DFT results

elementary step CH3NH2* + * → CH3* + NH2* on Mo(111) by r2SCAN+rVV10//rev-vdW-DF2 (remark: the same calculation in rev-vdW-DF2 missed its lab check) -> ETS − EIS, with the adsorbed reactant as initial state 1.57 eV, apparent activation barrier, referenced to the gas-phase reactant 0.19 eV
the reaction Ru(CH3)Cp(CO)2* → Ru(CH3)Cp(CO)* + CO* on Ru(0001) by RPBE//rev-vdW-DF2 (remark: the saddle has no imaginary mode on a rigid slab; it probably has a faster way to split; the top lies below the separated reactants or products) -> ETS − EIS, with the adsorbed reactant as initial state -0.02 eV, apparent activation barrier, referenced to the gas-phase reactant -0.44 eV
the reaction cyclo[CCCHCHCHCH]* → CHCHCHCHCC* on Si-terminated tetragonal WSi2(112) by r2SCAN+rVV10//rev-vdW-DF2 (remark: the same calculation in rev-vdW-DF2 missed its lab check; the surface itself rearranges) -> ETS − EIS, with the adsorbed reactant as initial state 1.66 eV
elementary step CH2CHCHCH2O* + * → CH2CHCHCH2* + O* on Rh(211) by rev-vdW-DF2 (remark: this method missed its lab check) -> ETS − EIS, with the adsorbed reactant as initial state 0.78 eV
reaction chain-C6* → CCCCC* + C* on Si-terminated tetragonal MoSi2(112), chain-C6: a chain of bare carbon atoms by r2SCAN+rVV10//rev-vdW-DF2 (remark: the same calculation in rev-vdW-DF2 missed its lab check; the surface itself rearranges; only an estimate, as no saddle converged) -> ETS − EIS, with the adsorbed reactant as initial state 2.05 eV
surface reaction HI_ads → H_ads + I_ads on the Si termination of PtSi(011) (cell parameters b < a < c) by RPBE//rev-vdW-DF2 (remark: the saddle is mainly another motion than the bond's breaking; the reactant is unbound in this method, so this means little) -> ETS − EIS, with the adsorbed reactant as initial state 0.07 eV
elementary step SiHCl2* + * → SiCl2* + H* on Cu(111) by optB88-vdW//rev-vdW-DF2 (remark: the same calculation in rev-vdW-DF2 missed its lab check) -> ETS − EIS, with the adsorbed reactant as initial state 0.27 eV
decomposition of adsorbed TaNI2 to adsorbed TaNI and adsorbed I on the nitrogen-terminated (10-11) face of ε-TaN by rev-vdW-DF2 (remark: this method missed its lab check; an earlier saddle may be higher) -> ETS − EIS, with the adsorbed reactant as initial state 0.02 eV
reaction Ti(N(CH3)2)2N* → Ti(N(CH3)2)2* + N* on N/Ti-terminated TiN(100) by r2SCAN+rVV10//rev-vdW-DF2 (remark: the same calculation in rev-vdW-DF2 missed its lab check; the program warned about an electronic state) -> ETS − EIS, with the adsorbed reactant as initial state 3.28 eV
elementary step CH3NH2* + * → CH3NH* + H* on Ir(111) by r2SCAN+rVV10//rev-vdW-DF2 (remark: the same calculation in rev-vdW-DF2 missed its lab check) -> ETS − EIS, with the adsorbed reactant as initial state 1.30 eV, apparent activation barrier, referenced to the gas-phase reactant -0.43 eV
the reaction Al(C2H5)2F* → Al(C2H5)2* + F* on Al/Ni-terminated NiAl(110) by r2SCAN+rVV10//rev-vdW-DF2 (remark: the same calculation in rev-vdW-DF2 missed its lab check; the top lies below the separated reactants or products) -> ETS − EIS, with the adsorbed reactant as initial state 0.56 eV, apparent activation barrier, referenced to the gas-phase reactant -1.12 eV
dissociation of adsorbed Al(CH3)2BrCl into adsorbed Al(CH3)2Br and Cl on the Al/Sc-terminated Al3Sc(111) surface by r2SCAN+rVV10//rev-vdW-DF2 (remark: the same calculation in rev-vdW-DF2 missed its lab check) -> ETS − EIS, with the adsorbed reactant as initial state 0.18 eV
surface decomposition of SiF3N(CH3)2* to SiF2N(CH3)2* + F* on the Si termination of TiSi2(111) in the C54 phase by RPBE//rev-vdW-DF2 (remark: the saddle is mainly another motion than the bond's breaking; the reactant is unbound in this method, so this means little) -> ETS − EIS, with the adsorbed reactant as initial state 1.09 eV
the reaction Al(N(CH3)2)2(CH3)* → Al(N(CH3)2)(CH3)* + N(CH3)2* on Al-terminated Al3Ti(110) by optB88-vdW//rev-vdW-DF2 (remark: the same calculation in rev-vdW-DF2 missed its lab check) -> ETS − EIS, with the adsorbed reactant as initial state 0.80 eV, apparent activation barrier, referenced to the gas-phase reactant -1.84 eV
reaction Ni(CH2CHCH2)(Cp)* → Ni(CH2CHCH2)* + (Cp)* on Ni/Si-terminated NiSi(111) by r2SCAN+rVV10//rev-vdW-DF2 (remark: the same calculation in rev-vdW-DF2 missed its lab check; DFT didn't follow the whole path) -> ETS − EIS, with the adsorbed reactant as initial state 0.40 eV, apparent activation barrier, referenced to the gas-phase reactant -1.75 eV
cleavage of CHCHCHCCH* into CHCHCH* and CHC* on MnP-type RhSi(011) terminated by Si (axis convention b < a < c) by RPBE//rev-vdW-DF2 -> ETS − EIS, with the adsorbed reactant as initial state 1.26 eV